Within rVV10, the (100) facet of Cd2ZnSeTe2 (I-4m2) (film 8.8 angstroms in thickness) is found to have an electron affinity χ of 4.21 eV. Se substituting for O in a sheet of Ge2O3 (1 in 18) was studied in HSEsol (remark: doubtful), where its electron affinity χ equals 2.16 eV. Within LDA, Pt_{Se} (q = 0) (site 3 of 4) in a sheet of Hf2PtSe4Te2 (simulation box of 27 atoms) is found to have an electron affinity χ of 5.05 eV. A two-dimensional crystal of CoCl3 (P-31m) (4 ML) was studied in HISS, where its electron affinity χ equals 4.86 eV. Within HSE06+D3, a two-dimensional crystal of InSbSe (Pm) (4 ML) (remark: doubtful) is found to have an electron affinity χ of 3.53 eV. Within GGA-PBEsol, the (110) facet of TiSnS4 (Imma) (film 5.0 angstroms in thickness) is found to have an electron affinity χ of 5.29 eV. The (110) facet of Ag2HgGeSe2Te2 (Fmm2) (film 6.1 angstroms in thickness) was studied in r²SCAN (remark: doubtful: the cells may differ in a second way, such as a distortion that only some of them made, so their differences needn't come from the stated change), where its electron affinity χ equals 4.33 eV. Within r²SCAN, the (110) surface of SrScAgSSe2 (Cmcm) (3.8 Å film) is found to have an electron affinity χ of 3.61 eV. Within HSE, the (100) facet of MgH2OCl2 (Pnma) (film 4.4 angstroms in thickness) is found to have an electron affinity χ of 2.12 eV. Within r²SCAN, a (010) film of LuYO4 (about 7 Å thick (on the ordered crystal's own axes), with Sc for the outermost Lu) is found to have an electron affinity χ of 1.29 eV. The (100) facet of BaTiO3 (C2/m) (film 12.9 angstroms in thickness) was studied in optPBE-vdW, where its electron affinity χ equals 1.80 eV. As measured, BaTiO3 (phase not stated) has an electron affinity of 3.82 eV (conduction band minimum relative to vacuum). Within r2SCAN+SOC, the (11-20) facet of Sr2Au2PAs (P-6m2) (film 4.4 angstroms in thickness) is found to have an electron affinity χ of 2.78 eV. The (110) surface of BaCuBi (I41md) (10.0 Å film) was studied in HISS, where its electron affinity χ equals 2.97 eV. Within HSE, the (100) facet of AgCuAl2Se4 (I-42m) (film 14.0 angstroms in thickness) is found to have an electron affinity χ of 4.81 eV. Within GGA-PBEsol, the (110) facet of CdZnS2 (I-42d) (film 7.9 angstroms in thickness) is found to have an electron affinity χ of 4.06 eV. Within HSE, the (10-10) facet of NaClF2 (R-3m) (film 7.5 angstroms in thickness) is found to have an electron affinity χ of 4.06 eV. Within rVV10, a two-dimensional crystal of HfSn3S4Se4 (Cm) (2 ML) (remark: doubtful) is found to have an electron affinity χ of 5.97 eV. The (100) facet of Ba2HgPSb (P2_1/m) (film 7.6 angstroms in thickness) was studied in LDA, where its electron affinity χ equals 2.79 eV. Within rev-vdW-DF2, a sheet of Ac2SiBr2 (P-3m1) (2 layers) is found to have an electron affinity χ of 4.36 eV. Within r²SCAN, the (11-20) facet of SrMnTeO6 (P312) (film 5.1 angstroms in thickness) is found to have an electron affinity χ of 5.06 eV. Within GGA-PBEsol, the (100) facet of InGa4As2Sb3 (I-4m2) (film 4.3 angstroms in thickness) is found to have an electron affinity χ of 4.12 eV. The (11-20) facet of CdHg3Te4 (R3m) (film 4.6 angstroms in thickness) was studied in r²SCAN, where its electron affinity χ equals 3.58 eV. The (010) facet of InGa3AlP5 (Cm) (film 3.9 angstroms in thickness) was studied in LDA, where its electron affinity χ equals 3.94 eV. The (010) facet of CaH2F4 (Fddd) (film 10.1 angstroms in thickness) was studied in GGA-PBEsol, where its electron affinity χ equals 1.54 eV.